Ba₂ZrMnO₆ (Fm3̄m) | WC (remark: not the ground state) | largest spin moment on one atom 2.598 μB
MnF₂Cl₂ (P2/c), at 4.5 GPa | DFT (PBEsol) | largest spin moment on one atom 2.733 μB
ZnNiO₂ (Pmmm) | N12 | largest spin moment on one atom 1.255 μB
CoSi2N2S2 (C2/m), at 2 GPa | N12 | largest spin moment on one atom 0.927 μB
Fe₂BiSbO₈ (Immm) | r2SCAN+SOC | largest spin moment on one atom 4.120 μB | largest orbital moment on one atom, in size 0.014 μB
LiRuBr₄ (I4̄) | SCAN+rVV10 (remark: doubtful: a missing or small moment may come from starting with too little spin, or none) | largest spin moment on one atom 0.782 μB
Ba2OsBiO6 (R-3), +1.5% uniaxial strain along [1-100], other dimensions held | rev-vdW-DF2 (remark: not the ground state) | largest spin moment on one atom 1.991 μB
AgCuAsO₄ (I4̄) | HSE06 hybrid DFT (remark: doubtful: it relaxed to a cell whose proportions differ from the given one's by over 8%) | largest spin moment on one atom 0.789 μB
LiRuF6 (R-3) | MS2 | largest spin moment on one atom 2.132 μB
Cd2MnI6 (P-31m) | MS2 | largest spin moment on one atom 4.479 μB
AgCu₂GaO₄ (I4̄2m) | HISS | largest spin moment on one atom 0.791 μB
NaMoIn2F6 (Fm-3m) | HSE06 hybrid DFT | largest spin moment on one atom 1.986 μB
MnO (Cmc21) | HSE06 hybrid DFT | largest spin moment on one atom 4.218 μB [observed: MnO (Fm-3m): ordered moment 5 μB (for Mn, neutron diffraction)]
CdMn₂TiO₆ (R3), constrained to the CdMn₂SnO₆ lattice | r2SCAN meta-GGA | largest spin moment on one atom 4.222 μB
NiRhF6 (R-3), +2.4% biaxial strain in the (0001) plane | MS0 | largest spin moment on one atom 1.793 μB
NaIrF6 (R-3), -1.5% uniaxial strain along [1-100] | r2SCAN meta-GGA (remark: doubtful: the cells may be in different spin or electronic states, so their differences needn't come from the stated change) | largest spin moment on one atom 1.066 μB | energy relative to the unstrained cell -10.73 meV/atom
molybdenum pentafluoride (MoF₅) (C2/c) | DFT-LDA | largest spin moment on one atom 0.708 μB
TiVPd₈ (P4/m) | DFT (PBEsol) (remark: doubtful: two programs disagree under PBEsol) | largest spin moment on one atom 0.144 μB
CoSnCl₄F₂ (P1̄) | LDA+U | largest spin moment on one atom 2.592 μB
NiV2O6 (C2/m) | PBEsol+U | largest spin moment on one atom 1.775 μB
LiCo2GaSe4 (I-42m) | PBEsol+U | largest spin moment on one atom 2.465 μB
Ni2GeO4 (Fd-3m), -1% biaxial strain in the (001) plane | HSE06 hybrid DFT | largest spin moment on one atom 1.736 μB | energy relative to the unstrained cell 2.072 meV/atom | mean in-plane stress, positive in tension -3.379 GPa [observed: unstrained Ni2GeO4 (cubic, Fd-3m): ordered moment 2.2 μB (for Ni, 4.2 K)]
DyVO4 (I41/amd) | HISS | largest spin moment on one atom 4.936 μB [observed: ordered moment 9 μB (for Dy, 1.85 K)]
CeZrPd2Sb2 (C2/m), -1.5% uniaxial strain along [11-20] | r2SCAN meta-GGA | largest spin moment on one atom 0.976 μB
Sr2RuAlO6 (Fm-3m), +1.5% biaxial strain in the (001) plane | r2SCAN meta-GGA (remark: not the ground state) | largest spin moment on one atom 1.705 μB | energy relative to the unstrained cell 5.306 meV/atom | mean in-plane stress, positive in tension 4.812 GPa
Mn2FeC6As6 (P-31m) | HISS | largest spin moment on one atom 4.559 μB
NaTbO₂ (I4₁/amd), biaxial ε∥ = -0.5%, (001) plane | PBEsol+SOC | largest spin moment on one atom 5.739 μB | largest orbital moment on one atom, in size 1.309 μB
In₂CuO₄ (P4/ncc) | HSE06 hybrid DFT (remark: not the ground state) | largest spin moment on one atom 0.689 μB
Ba2FeTaO6 (Fm-3m) | LDA+U (remark: not the ground state) | largest spin moment on one atom 4.173 μB
manganese thiogallate (MnGa₂S₄) (I4̄), biaxial ε∥ = -1.5%, (001) plane | rVV10+U | largest spin moment on one atom 4.507 μB
BaSrCrTaO₆ (F4̄3m), at 2 GPa | mTASK (remark: not the ground state) | largest spin moment on one atom 3.020 μB
Sc₃VO₄Br₄ (Fmm2) | PBEsol+SOC | largest spin moment on one atom 1.811 μB | largest orbital moment on one atom, in size 0.033 μB